In2BiSb in I-42d, No. 122; r²SCAN+rVV10 (remark: 75% if the elements aren't told apart); largest {hkl} Wulff area fraction: 52 %